Simulation summary

stannite Ag2ZnSiSe4
functional: r2SCAN
highest Γ-point phonon frequency of the simulation cell: 409.7 cm⁻¹

Zr2PdNi3In2 (space group P-4m2, tetragonal)
functional: PBEsol
lowest ω_opt(Γ) (< 0 if imaginary): 61.76 cm⁻¹
phonon-limited basal-plane resistivity at 300 K: 63.61 μΩ·cm
phonon contribution to the c-axis resistivity at 300 K: 67.65 μΩ·cm
e-ph coupling constant: 0.849
mean free path of electrons at 300 K: 1.974 nm

Fe3In (space group Pm-3m, cubic)
functional: r2SCAN
total magnetic moment per atom: 1.92 μ_B/atom

Zr2Ir3Cd2 (space group R-3m, rhombohedral), -1.2% uniaxial strain along [1-100]
functional: PBEsol
calculated VBM–CBM gap: 0.00 eV